Calculated properties

[HSE06 (partly with r²SCAN force constants) + T-matrix and Boltzmann transport] cubic AsB, N(As), with 1 × 10²⁰ cm⁻³ of charge-neutral defects (remark: the same calculation in r2SCAN missed its lab check): mean phonon-defect scattering rate τ⁻¹ at 1.5 THz from the mass perturbation V_M alone = 0.13 ns⁻¹, mean phonon-defect scattering rate τ⁻¹ at 2 THz from the mass perturbation V_M alone = 0.40 ns⁻¹, mean phonon-defect scattering rate τ⁻¹ at 3 THz from the mass perturbation V_M alone = 1.9 ns⁻¹, mean phonon-defect scattering rate τ⁻¹ at 4 THz from the mass perturbation V_M alone = 6.4 ns⁻¹, mean phonon-defect scattering rate τ⁻¹ at 6 THz from the mass perturbation V_M alone = 36 ns⁻¹, mean phonon-defect scattering rate τ⁻¹ at 8 THz from the mass perturbation V_M alone = 65 ns⁻¹
[PBEsol (partly with r²SCAN force constants) + T-matrix and Boltzmann transport] 3C-CSi, Sb(Si), 1E20 defects/cc, defect charge +1, free-carrier scattering off (remark: the same calculation in r2SCAN missed its lab check on dopants that give free carriers; from a small supercell, whose images affect the defect strongly): mean phonon-defect scattering rate τ⁻¹ at 2 THz from the mass perturbation V_M alone = 1.1 ns⁻¹, mean phonon-defect scattering rate τ⁻¹ at 3 THz from the mass perturbation V_M alone = 9.8 ns⁻¹, mean phonon-defect scattering rate τ⁻¹ at 4 THz from the mass perturbation V_M alone = 86 ns⁻¹, mean phonon-defect scattering rate τ⁻¹ at 6 THz from the mass perturbation V_M alone = 220 ns⁻¹, mean phonon-defect scattering rate τ⁻¹ at 8 THz from the mass perturbation V_M alone = 74 ns⁻¹, mean phonon-defect scattering rate τ⁻¹ at 12 THz from the mass perturbation V_M alone = 63 ns⁻¹
[HSE06 (partly with r²SCAN force constants) + T-matrix and Boltzmann transport] alpha-Al2O3 (space group R-3c), H(O), q = -1, H relaxed into a vacancy–H_i-like complex, phonon–electron scattering omitted, n_def = 1 × 10^20 cm^-3 (remark: the same calculation in r2SCAN missed its lab check on dopants that give free carriers): mean phonon-defect scattering rate τ⁻¹ at 2 THz from the mass perturbation V_M alone = 0.021 ns⁻¹, mean phonon-defect scattering rate τ⁻¹ at 3 THz from the mass perturbation V_M alone = 0.098 ns⁻¹, mean phonon-defect scattering rate τ⁻¹ at 4 THz from the mass perturbation V_M alone = 0.29 ns⁻¹, mean phonon-defect scattering rate τ⁻¹ at 6 THz from the mass perturbation V_M alone = 1.2 ns⁻¹, mean phonon-defect scattering rate τ⁻¹ at 8 THz from the mass perturbation V_M alone = 2.4 ns⁻¹, mean phonon-defect scattering rate τ⁻¹ at 12 THz from the mass perturbation V_M alone = 12 ns⁻¹
[HSE06 (partly with r²SCAN force constants) + T-matrix and Boltzmann transport] β-Ga2O3 (space group C2/m), C on O's site, threefold (two tetrahedral Ga neighbors) O site, charge +4, C relaxed off the site, like an interstitial beside a vacancy, no free-carrier scattering, 1e20 defects/cm³ (remark: the same calculation in r2SCAN missed its lab check on dopants that give free carriers; the longest shear waves are probably too slow; rough, as an atom is too loosely held to be harmonic): mean phonon-defect scattering rate τ⁻¹ at 1 THz from the mass perturbation V_M alone = 0.00023 ns⁻¹
[r²SCAN + T-matrix and Boltzmann transport] zinc-blende GaAs (space group F-43m), O on As's site, charge +1, no free-carrier scattering, 1e20 defects/cm³ (remark: this method missed its lab check on dopants that give free carriers): mean phonon-defect scattering rate τ⁻¹ at 0.5 THz from the mass perturbation V_M alone = 0.0076 ns⁻¹, mean phonon-defect scattering rate τ⁻¹ at 1 THz from the mass perturbation V_M alone = 0.13 ns⁻¹, mean phonon-defect scattering rate τ⁻¹ at 1.5 THz from the mass perturbation V_M alone = 0.75 ns⁻¹, mean phonon-defect scattering rate τ⁻¹ at 2 THz from the mass perturbation V_M alone = 4.0 ns⁻¹, mean phonon-defect scattering rate τ⁻¹ at 3 THz from the mass perturbation V_M alone = 19 ns⁻¹, mean phonon-defect scattering rate τ⁻¹ at 4 THz from the mass perturbation V_M alone = 6.4 ns⁻¹
[PBEsol (partly with r²SCAN force constants) + T-matrix and Boltzmann transport] wurtzite AlN, vanadium-for-aluminum substitution, 1E20 defects/cc, defect charge +2, free-carrier scattering off (remark: the same calculation in r2SCAN missed its lab check on dopants that give free carriers): mean phonon-defect scattering rate τ⁻¹ at 2 THz from the mass perturbation V_M alone = 0.12 ns⁻¹, mean phonon-defect scattering rate τ⁻¹ at 3 THz from the mass perturbation V_M alone = 0.70 ns⁻¹, mean phonon-defect scattering rate τ⁻¹ at 4 THz from the mass perturbation V_M alone = 2.9 ns⁻¹, mean phonon-defect scattering rate τ⁻¹ at 6 THz from the mass perturbation V_M alone = 43 ns⁻¹, mean phonon-defect scattering rate τ⁻¹ at 8 THz from the mass perturbation V_M alone = 40 ns⁻¹, mean phonon-defect scattering rate τ⁻¹ at 12 THz from the mass perturbation V_M alone = 32 ns⁻¹
[HSE06 (partly with r²SCAN force constants) + T-matrix and Boltzmann transport] MgO (space group Fm-3m), Ni on Mg's site, neutral, 2 unpaired electrons, 1e20 defects/cm³ (remark: the same calculation in r2SCAN missed its lab check; leaves out scattering by the defect's spin or reorientation): mean phonon-defect scattering rate τ⁻¹ at 2 THz from the mass perturbation V_M alone = 0.22 ns⁻¹, mean phonon-defect scattering rate τ⁻¹ at 3 THz from the mass perturbation V_M alone = 1.5 ns⁻¹, mean phonon-defect scattering rate τ⁻¹ at 4 THz from the mass perturbation V_M alone = 8.1 ns⁻¹, mean phonon-defect scattering rate τ⁻¹ at 6 THz from the mass perturbation V_M alone = 150 ns⁻¹, mean phonon-defect scattering rate τ⁻¹ at 8 THz from the mass perturbation V_M alone = 40 ns⁻¹, mean phonon-defect scattering rate τ⁻¹ at 12 THz from the mass perturbation V_M alone = 18 ns⁻¹
[r²SCAN + T-matrix and Boltzmann transport] wurtzite BeO (space group P6_3mc), H(O), q = -1, H relaxed into a vacancy–H_i-like complex, phonon–electron scattering omitted, n_def = 1 × 10^20 cm^-3 (remark: this method missed its lab check on dopants that give free carriers): mean phonon-defect scattering rate τ⁻¹ at 3 THz from the mass perturbation V_M alone = 0.12 ns⁻¹, mean phonon-defect scattering rate τ⁻¹ at 4 THz from the mass perturbation V_M alone = 0.36 ns⁻¹, mean phonon-defect scattering rate τ⁻¹ at 6 THz from the mass perturbation V_M alone = 1.6 ns⁻¹, mean phonon-defect scattering rate τ⁻¹ at 8 THz from the mass perturbation V_M alone = 4.3 ns⁻¹, mean phonon-defect scattering rate τ⁻¹ at 12 THz from the mass perturbation V_M alone = 25 ns⁻¹, mean phonon-defect scattering rate τ⁻¹ at 16 THz from the mass perturbation V_M alone = 46 ns⁻¹
[r²SCAN + T-matrix and Boltzmann transport] diamond cubic Si (space group Fd-3m), Ir(Si), 1E20 defects/cc, defect charge +1, free-carrier scattering off (remark: this method missed its lab check on dopants that give free carriers): mean phonon-defect scattering rate τ⁻¹ at 1 THz from the mass perturbation V_M alone = 1.2 ns⁻¹, mean phonon-defect scattering rate τ⁻¹ at 1.5 THz from the mass perturbation V_M alone = 11 ns⁻¹, mean phonon-defect scattering rate τ⁻¹ at 2 THz from the mass perturbation V_M alone = 120 ns⁻¹, mean phonon-defect scattering rate τ⁻¹ at 3 THz from the mass perturbation V_M alone = 160 ns⁻¹, mean phonon-defect scattering rate τ⁻¹ at 4 THz from the mass perturbation V_M alone = 77 ns⁻¹, mean phonon-defect scattering rate τ⁻¹ at 6 THz from the mass perturbation V_M alone = 74 ns⁻¹
[r²SCAN + T-matrix and Boltzmann transport] zinc-blende GeSi, Be(Ge), ordered structure, -2 charge state, defect concentration 1×10²⁰ cm⁻³, electron-phonon scattering neglected (remark: this method missed its lab check on dopants that give free carriers; the real, disordered material conducts heat much less well): mean phonon-defect scattering rate τ⁻¹ at 0.5 THz from the mass perturbation V_M alone = 0.0072 ns⁻¹, mean phonon-defect scattering rate τ⁻¹ at 1 THz from the mass perturbation V_M alone = 0.11 ns⁻¹, mean phonon-defect scattering rate τ⁻¹ at 1.5 THz from the mass perturbation V_M alone = 0.57 ns⁻¹, mean phonon-defect scattering rate τ⁻¹ at 2 THz from the mass perturbation V_M alone = 1.9 ns⁻¹, mean phonon-defect scattering rate τ⁻¹ at 3 THz from the mass perturbation V_M alone = 15 ns⁻¹, mean phonon-defect scattering rate τ⁻¹ at 4 THz from the mass perturbation V_M alone = 59 ns⁻¹
[r²SCAN + T-matrix and Boltzmann transport] cubic diamond (C), H(C), defect charge -1, 2S = 2, H in a relaxed off-centre position, n_def = 1×10²⁰ cm⁻³, phonon-carrier scattering not included (remark: this method missed its lab check on dopants that give free carriers; leaves out scattering by the defect's spin or reorientation): mean phonon-defect scattering rate τ⁻¹ at 4 THz from the mass perturbation V_M alone = 0.034 ns⁻¹, mean phonon-defect scattering rate τ⁻¹ at 6 THz from the mass perturbation V_M alone = 0.17 ns⁻¹, mean phonon-defect scattering rate τ⁻¹ at 8 THz from the mass perturbation V_M alone = 0.51 ns⁻¹, mean phonon-defect scattering rate τ⁻¹ at 12 THz from the mass perturbation V_M alone = 2.4 ns⁻¹, mean phonon-defect scattering rate τ⁻¹ at 16 THz from the mass perturbation V_M alone = 8.1 ns⁻¹, mean phonon-defect scattering rate τ⁻¹ at 24 THz from the mass perturbation V_M alone = 37 ns⁻¹
[HSE06 (partly with r²SCAN force constants) + T-matrix and Boltzmann transport] GaInO4Zn (space group R3m), Nb(In), ordered structure, +2 charge state, defect concentration 1×10²⁰ cm⁻³, electron-phonon scattering neglected (remark: the same calculation in r2SCAN missed its lab check on dopants that give free carriers; the change in the bonds probably reaches beyond the atoms calculated; the real, disordered material conducts heat much less well): mean phonon-defect scattering rate τ⁻¹ at 0.5 THz from the mass perturbation V_M alone = 0.00052 ns⁻¹, mean phonon-defect scattering rate τ⁻¹ at 1 THz from the mass perturbation V_M alone = 0.0082 ns⁻¹, mean phonon-defect scattering rate τ⁻¹ at 1.5 THz from the mass perturbation V_M alone = 0.046 ns⁻¹, mean phonon-defect scattering rate τ⁻¹ at 2 THz from the mass perturbation V_M alone = 0.14 ns⁻¹, mean phonon-defect scattering rate τ⁻¹ at 3 THz from the mass perturbation V_M alone = 11 ns⁻¹, mean phonon-defect scattering rate τ⁻¹ at 4 THz from the mass perturbation V_M alone = 3.3 ns⁻¹
[HSE06 (partly with r²SCAN force constants) + T-matrix and Boltzmann transport] BN (space group F-43m), As(B), 1E20 defects/cc, defect charge +2, free-carrier scattering off (remark: the same calculation in r2SCAN missed its lab check on dopants that give free carriers; from a small supercell, whose images affect the defect strongly): mean phonon-defect scattering rate τ⁻¹ at 3 THz from the mass perturbation V_M alone = 0.71 ns⁻¹, mean phonon-defect scattering rate τ⁻¹ at 4 THz from the mass perturbation V_M alone = 2.9 ns⁻¹, mean phonon-defect scattering rate τ⁻¹ at 6 THz from the mass perturbation V_M alone = 36 ns⁻¹, mean phonon-defect scattering rate τ⁻¹ at 8 THz from the mass perturbation V_M alone = 460 ns⁻¹, mean phonon-defect scattering rate τ⁻¹ at 12 THz from the mass perturbation V_M alone = 110 ns⁻¹, mean phonon-defect scattering rate τ⁻¹ at 16 THz from the mass perturbation V_M alone = 65 ns⁻¹
[r²SCAN + T-matrix and Boltzmann transport] ZB InP, C(P), 1E20 defects/cc, defect charge -1, free-carrier scattering off (remark: this method missed its lab check on dopants that give free carriers): mean phonon-defect scattering rate τ⁻¹ at 0.5 THz from the mass perturbation V_M alone = 0.0014 ns⁻¹, mean phonon-defect scattering rate τ⁻¹ at 1 THz from the mass perturbation V_M alone = 0.026 ns⁻¹, mean phonon-defect scattering rate τ⁻¹ at 1.5 THz from the mass perturbation V_M alone = 0.21 ns⁻¹, mean phonon-defect scattering rate τ⁻¹ at 2 THz from the mass perturbation V_M alone = 1.1 ns⁻¹, mean phonon-defect scattering rate τ⁻¹ at 3 THz from the mass perturbation V_M alone = 0.94 ns⁻¹
[PBEsol (partly with r²SCAN force constants) + T-matrix and Boltzmann transport] wurtzite OZn (space group P6_3mc), Li(Zn), 1E20 defects/cc, defect charge -1, free-carrier scattering off (remark: the same calculation in r2SCAN missed its lab check on dopants that give free carriers): mean phonon-defect scattering rate τ⁻¹ at 1.5 THz from the mass perturbation V_M alone = 0.62 ns⁻¹, mean phonon-defect scattering rate τ⁻¹ at 2 THz from the mass perturbation V_M alone = 1.8 ns⁻¹, mean phonon-defect scattering rate τ⁻¹ at 3 THz from the mass perturbation V_M alone = 13 ns⁻¹, mean phonon-defect scattering rate τ⁻¹ at 4 THz from the mass perturbation V_M alone = 36 ns⁻¹
[HSE06 (partly with r²SCAN force constants) + T-matrix and Boltzmann transport] c-In2O3, Pd(In), 1 × 10²⁰ cm⁻³ defects in the +1 charge state on S6 indium sites, excluding phonon scattering by free carriers (remark: the same calculation in r2SCAN missed its lab check on dopants that give free carriers): mean phonon-defect scattering rate τ⁻¹ at 0.5 THz from the mass perturbation V_M alone = 7.9e-05 ns⁻¹, mean phonon-defect scattering rate τ⁻¹ at 1 THz from the mass perturbation V_M alone = 0.0013 ns⁻¹, mean phonon-defect scattering rate τ⁻¹ at 1.5 THz from the mass perturbation V_M alone = 0.0070 ns⁻¹, mean phonon-defect scattering rate τ⁻¹ at 2 THz from the mass perturbation V_M alone = 0.027 ns⁻¹, mean phonon-defect scattering rate τ⁻¹ at 3 THz from the mass perturbation V_M alone = 0.43 ns⁻¹, mean phonon-defect scattering rate τ⁻¹ at 4 THz from the mass perturbation V_M alone = 0.58 ns⁻¹